Calculated properties

| crystal | space group | case | theory | remark | result |
|---|---|---|---|---|---|
| reaction HfCp2(NH)Cl* → HfCp2(NH)* + Cl* on Hf/N-terminated HfN(100) | - | - | optB88-vdW//rev-vdW-DF2 | this method puts whole depositions too far uphill; an adsorbate's ring lies on the surface, and has nearly left its metal | reaction energy with each species adsorbed separately -0.47 eV |
| Mo | Im3̄m, #229 | W_Mo-H_i pair, 108-site supercell, pair distance 4.80 Å, no shared host neighbors, H coordinated to 4 Mo | r2SCAN meta-GGA | - | change in total relaxation volume on association of the two defects 0.0 Å^3; largest shift in position of any host atom 0.08 Å; QTAIM atomic charge q(W) -0.16 e; closest W-Mo contact 2.73 Å; off-center displacement of W 0.01 Å; QTAIM atomic charge q(H) -0.53 e |
| Cu substituting for Si at the B20 CoSi(001)/O-terminated α-quartz SiO₂(0001) coincidence interface | - | solute occupying the most open Si site, one per 1.54 nm², surface cells matched 8:7, rotated by 0°, SiO₂ strained 2.9% and 1.8% | r2SCAN meta-GGA | not checked against measurements; an idealized interface, with no sites tried inside the SiO2; the partner has distorted; r2SCAN probably overstates its magnetism; the host has moments that may be an artifact; the interface was relaxed in a higher electronic state | E_seg vs. substitutional solute in bulk CoSi (E_seg < 0: segregation favored) -0.88 eV |
| clean m-ZrO₂(1̄11) | - | C atom (in C3H5O2; bonded to 2 H and 2 C) of reacted EtCOOH (split into C3H5O2 (on Zr) and H (on O)), 0.75 nm⁻² coverage | HSE06 ΔSCF on r2SCAN+rVV10 geometries | its lab check passed, but had no case like this; other products may be lower | C 1s BE (vs. E_vac of the adsorbate-free surface, one-point calibration to experiment) 290.41 eV |
| amorphous In-Ga oxide (In:Ga = 1:1) | - | O atom (bonded to 1 In and 2 Ga; 3.46 Å from the defect) at an O vacancy with one H 2.5 Å away (charge -1; as H on metal; the missing O was bonded to 3 In; the metals nearest to the vacant site are In at 1.6 Å, In at 1.9 Å, In at 2.2 Å, Ga at 3.2 Å and In at 3.5 Å) | LAK on r2SCAN geometries | such values missed their lab check; a learned potential made the glass; metals trap two of the electrons, and in HSE06 such forms are almost never as stable as charge +1 | ¹⁷O quadrupole coupling constant (C_Q) 6.00 MHz |
| a-InZnO (In:Zn = 2:1) | - | Zn atom (neighbours O at 1.99, 2.00 and 2.02 Å; H at 1.67 Å; nearest metal Zn at 3.02 Å; 1.67 Å from the defect) at interstitial H (charge -1; as H on metal; nearest metals Zn at 1.7 Å, In at 2.0 Å, Zn at 2.5 Å, In at 3.1 Å and In at 3.3 Å) | HSE06 ΔSCF on r2SCAN geometries | not checked against measurements; a learned potential made the glass; usually not the lowest form at this charge; includes a lasting rearrangement of the glass; without the cell's charged background, about 0.2 eV higher per unit of positive charge | ΔBE(Zn 2p) relative to the Zn mean in the defect-free film -0.02 eV |
| CoCp2 adsorbed on bare MgO(100) | - | adsorbed as the whole molecule, 0.71 per square nanometre | RPBE-D3//r2SCAN+rVV10 | not checked against measurements | adsorption energy (negative if bound) -0.61 eV |
| Cl:Si₀.₅Ge₀.₅(100)-(2×1) with both atoms of every dimer singly Cl-terminated | - | surface Si atom (bonded to Cl, Si and Ge, and to 2 F of the adsorbate; 1.7 Å below the adsorbate-free surface's top heavy atom) beside reacted XeF2 (split into Xe (with no bond to the surface), F (on Ge and Si) and F (on Si)), 0.82 nm⁻² coverage | r2SCAN+rVV10 | one random arrangement of the alloy; other products may be lower | r(Si-Cl) 2.04 Å; silicon–silicon bond length 2.38 Å; r(Si-Ge) 2.56 Å; shortest Si–F bond length to the adsorbate 1.65 Å; d_max(Si–F_ads) 1.77 Å |
| bare Ni(111) | - | ordered monolayer of the alkyne C12H5F17 (R-C≡CH → RCC* + ½ H2, R = 1H,1H,2H,2H-perfluorodecyl), 3.21 molecules per nm², 1 per cell | r2SCAN+rVV10 on rev-vdW-DF2 geometries | not checked against measurements; uncertain by about 0.2 μB | spin moment of the ferromagnetic slab after coating minus that before -1.4 μB per molecule |
| N₂H₄(ads) → 2 NH₂(ads) on Ru(0001) with 5.9 preadsorbed Cl atoms per nm² | - | 1.02 nm² surface supercell | optB88-vdW//rev-vdW-DF2 | not checked against measurements | reaction energy with each species adsorbed separately -1.13 eV |
| sinoite (Si₂N₂O) | - | Cr_Si center, charge -2, spin 2, about C1 symmetry, nucleus: Si with 1 O at 1.65 Å and 3 N at 1.65 to 1.76 Å, 3.22 Å from the atom with the most spin | r2SCAN on HSE06 geometries | - | atomic spin population (Voronoi partitioning) 0.011 electrons |
| α-PbO2-type TiO2 with 1 Sc for Ti and 1 P for Ti in 16 formula units | - | lowest arrangement found, stress-free | DFT-LDA | the same calculation in r2SCAN+rVV10 missed its lab check; these methods wrongly put other TiO2 phases below rutile; the α-PbO2-type cell's phonons weren't tested | total energy with respect to the rutile phase -17.5 meV per formula unit |
| Zn and Mo co-doped wurtzite GaN (37.5% and 12.5% of cation sites, respectively) | - | fully relaxed Ga₂₄Zn₁₈Mo₆N₄₈ supercell, one special quasi-random structure | DFT (PBEsol) | the same calculation in HSE06 missed its lab check; a structure wasn't relaxed in its final electronic state; a structure has almost no gap, so the k-mesh may be too coarse | theoretical energy gap (counting any defect levels) 0.00 eV |
| tetragonal (P42/nmc) HfO₂:Lu with Lu at a cation-site fraction of 6.25% and compensating V_O at an O-site fraction of 1.56% | - | epitaxial constraint: polar phase (001), biaxial strain +2%, orientation of lowest energy for this phase, 1 SQS, Hf₃₀Lu₂O₆₃ | r2SCAN+rVV10 | not checked against measurements; the tetragonal cell is distorted, and is tetragonal only on average | smallest pseudocubic lattice constant 5.067 Å; intermediate pseudocubic lattice parameter 5.130 Å; max(apc, bpc, cpc) 5.343 Å |
| amorphous Ga₂O₃ | - | Ga atom (bonded to 4 O at 1.82 to 1.87 Å) (the higher in coupling of 2 such), pristine structure from quench run 5 | HSE06 on r2SCAN geometries | such values missed their lab check; a learned potential made the glass | NQCC C_Q for Ga-71 26.5 MHz |
| bare (001) surface of C54-TiSi₂ | - | surface Ti atom (bonded to 8 Si, and to Cl of the adsorbate; 0.1 Å above the adsorbate-free surface's top heavy atom; one of 2 alike) beside intact adsorbed MoCl5, 0.64 nm⁻² coverage | RPBE ΔSCF on r2SCAN+rVV10 geometries | its lab check passed, but had no case like this; the thin slab distorts; the surface is metastable, as it has a lower form; its calibration, in a metal, may not carry over; at best metastable, as a reacted form is lower | Ti 2p3/2 binding energy (referenced to the Fermi level, calibrated to one measured line) 453.96 eV |
| V-doped SnO₂ (P42/mnm, 4.17% of Sn sites substituted, 1.1×10²¹ cm⁻³) | - | neutral dopants in a periodic supercell, undoped r2SCAN lattice parameters, without SOC | HSE06 on r2SCAN geometries | not checked against measurements; other states lie between the host-like edges | theoretical change in Eg with doping (host-like valence edge to host-like conduction edge) 0.072 eV; theoretical E_LUMO − E_HOMO of the doped cell over the sampled k-points 2.828 eV |
| alpha-quartz SiO₂ | P3₂21, #154 | (Liᵢ + Zr_Si) complex, charge 0, spin 1/2, about C2 symmetry, nucleus: O with 1 Si at 1.58 Å, 1 Li at 1.82 Å and 1 Zr at 2.08 Å, 2.08 Å from the atom with the most spin, mean of 2 alike | HSE06 hybrid DFT | - | a_iso(¹⁷O) -5.95 MHz; A_dip(¹⁷O) (A∥ = A_iso + 2A_dip) -4.40 MHz; ¹⁷O CQ -2.91 MHz; quadrupolar asymmetry parameter ηQ 0.45; atomic spin population (Voronoi partitioning) 0.060 electrons; atomic s spin population ρs (PAW sphere) 0.001 electrons |
| wurtzite GaN | P63mc | Be on Ga's site next to Zn on Ga's site, net spin 1 μB at charge -1 and 0 μB at charge -2 | HISS | the pair isn't bound at some charges; such values missed their lab check | vertical optical emission energy, conduction band to defect, charge -1 before capture 1.56 eV; vertical electron photoionization energy of the defect in charge state -2 3.37 eV; vertical transition energy for radiative hole capture, initial charge state -2 0.69 eV; vertical optical ionization energy, hole to the valence band, initial charge state -1 2.49 eV |
| theta-Al₂O₃ | - | (Mg_Al + Mg_Al) complex, charge +1, spin 3/2, on the Al site with 4 O at a mean 1.77 Å and the Al site with 6 O at a mean 1.93 Å, about C1 symmetry, nucleus: O with 2 Al at 1.82 to 1.92 Å and 1 Mg at 1.93 Å, 3.1 Å from the atom with the most spin | DD-PBE0 on HSE06 geometries | - | a_iso(¹⁷O) -21.5 MHz; A_dip(¹⁷O) (A∥ = A_iso + 2A_dip) -37.8 MHz; ¹⁷O CQ -11.6 MHz; atomic spin population (Voronoi partitioning) 0.713 electrons |
| AlN(0001), with three F for every four top Al atoms | - | surface Al atom (bonded to F and 3 N; 1.7 Å below the adsorbate-free surface's top heavy atom; one of 2 alike) beside intact adsorbed WF6, coverage 1.00 per nm² | PBEsol ΔSCF on r2SCAN+rVV10 geometries | its lab check passed, but had no case like this; the slab has an unscreened polarization field; the slab's own field lowers the top's lines by roughly 0.55 eV against the substrate's; its calibration, in a metal, may not carry over; a bond of the surface opens | Al 2p3/2 BE (vs. E_vac of the adsorbate-free surface, one-point calibration to experiment) 79.53 eV |
| amorphous Ga-Zn oxide (Ga:Zn = 5:1) | - | Zn atom (bonded to 4 O; 3.31 Å from the defect) at interstitial H (charge +1; as a hydroxyl; nearest metals Ga at 2.4 Å, Ga at 2.5 Å, Ga at 2.9 Å, Ga at 3.1 Å and Zn at 3.3 Å) | r2SCAN meta-GGA | not checked against measurements; a learned potential made the glass; without the cell's charged background, about 0.2 eV higher per unit of positive charge; with the core hole its sign may differ | ΔEB(Zn 1s, initial state) with respect to the pristine-film Zn average 0.28 eV; Zn 1s BE shift (initial state only, same atom, defective minus pristine) 0.14 eV |
| polar orthorhombic (Pca21) HfO2 with Gd on 12.5% of the cation sites and compensating vacancies on 3.12% of the O sites | - | (001) film at +2% biaxial strain, one quasi-random Hf28Gd4O62 cell, uniform polarization reversal with oxygen crossing the cation planes, through Pbcm | DFT (PBEsol) | the same calculation in r2SCAN+rVV10 missed its lab check; real films switch at far lower fields | Ec (intrinsic, max. path slope, forward) 16.9 MV/cm; intrinsic coercive field from max. dE/dP along the path, backward switching 28.7 MV/cm |
| 6-coordinate surface site on α-AlF₃(011̄2) | - | reaction Al* + CH3CN(g) → Al(CH3CN)* at a top Al atom (originally bonded to 6 F), surface unit cell of 1.92 nm² | HSE06-D3(BJ)//r2SCAN+rVV10 | not checked against measurements; a state may be metastable | ligand-uptake reaction energy -1.53 eV |
| 4H-SiC | - | (Va_Si + S_C) complex, 4H polytype, charge 0, spin 1, on the hexagonal site of C and the hexagonal site of Si, about Cs symmetry, nucleus: Si with 4 C at 1.83 to 1.90 Å, 1.83 Å from the atom with the most spin, mean of 2 alike | PBEsol on HSE06 geometries | the isotropic part lacks core polarization | A_iso(²⁹Si) 9.70 MHz; b(²⁹Si) (A∥ = a + 2b) -0.01 MHz |
| [CuF(H₂O)₅]²⁺ in aqueous solution | - | oct., spin mult. 3 | ωB97M-V/SMD//B3LYP-D4 with no outer waters | - | Cu–F Wiberg bond index 0.38; smallest Cu–O(water) Wiberg bond index (WBI) 0.18; Cu–H₂O Wiberg bond order (highest value) 0.25 |
| a-InGaO (In:Ga = 1:5) | - | O atom (bonded to 3 Ga; 3.80 Å from the defect) at an O vacancy with two H 3.9 and 4.1 Å away (charge 0; as two H on metals; the missing O was bonded to 3 Ga; the metals nearest to the vacant site are Ga at 2.1 Å, Ga at 2.1 Å, Ga at 2.8 Å, Ga at 2.9 Å and Ga at 2.9 Å) | r2SCAN meta-GGA | such values missed their lab check; a learned potential made the glass; includes a lasting rearrangement of the glass | ¹⁷O quadrupole coupling constant (C_Q) 5.97 MHz; ηQ 0.55 |
| regular (non-defect) O atom near the interface of an amorphous SiO₂ overlayer on β-Ga₂O₃(2̄01) | - | 0.4 Å into the amorphous SiO2 from interface 1, total charge +1, reaction: O-H → H on another O, sought towards the channel's middle | HSE06 hybrid DFT | one path at one site in one model; the reactants have a lower arrangement; not checked against measurements | forward activation energy 1.14 eV; reaction energy 0.70 eV |
| ZnInGaO4 | R3m | Pb on Zn's site, ordered model, charge +2 | HSE06 hybrid DFT | its small supercell probably lowers the symmetry | d(Pb–O) for the 3 closest O atoms 2.06 Å; k_stretch(Pb–O) for the 3 nearest O atoms 13.4 eV/Å²; interatomic distance r(Pb–O) to the 4th closest O atom 2.06 Å; k_stretch(Pb–O) for the 4th nearest O 12.7 eV/Å²; interatomic distance r(Pb–O) to the 5th closest O atom 2.36 Å; k_stretch(Pb–O) for the 5th nearest O 1.3 eV/Å² |
| thermal ALD of MoSi2 on Si-terminated hexagonal MoSi2(10-11) from MoBr4, then Si2H6 | - | doses: 10 Pa for 2 s then 100 Pa for 10 s, with 5 s purges | a mean-field microkinetic model on RPBE//rev-vdW-DF2 (worse than guessing on published processes) | this model missed its lab check; growth from the precursor alone may be false; some by-products' volatility is assumed; saturation is unsure, as dense layers rebuild the surface; no growth of MoSi2; that may be false, as this functional puts deposition too far uphill | net per-cycle Mo growth at 100 °C 0.00 atoms/nm²; net per-cycle Si growth at 100 °C 0.00 atoms/nm²; net per-cycle Mo growth at 200 °C 0.0088 atoms/nm²; net per-cycle Si growth at 200 °C 0.00 atoms/nm²; net per-cycle Mo growth at 300 °C 0.11 atoms/nm²; net per-cycle Si growth at 300 °C 0.037 atoms/nm² |
| Ge-I | - | (Si_Ge + Ga_Ge) complex, at the measured lattice, charge -1, C3v symmetry, local vibrational mode: the 2nd highest of 2, 2-fold degenerate | r2SCAN meta-GGA | - | kinetic energy distribution (KED) fraction for the Si atom in the defect 0.79; maximum kinetic energy distribution (KED) fraction among the 3 germanium atoms 2.40 Å from the defect's silicon 0.07; squared amplitude of the normalized mass-weighted eigenvector on a Ge atom 2.40 Å from the defect Si, 2nd largest of 3 such values 0.07; 3rd highest kinetic energy distribution (KED) fraction among the 3 germanium atoms 2.40 Å from the defect's silicon 0.07 |
| Mo(NH)F₄* + H* → Mo(NH)F₃* + HF* on the Mo/N-terminated β-Mo₂N(001) surface | - | - | optB88-vdW//rev-vdW-DF2 | this method puts whole depositions too far uphill | reaction energy with each species adsorbed separately 1.02 eV |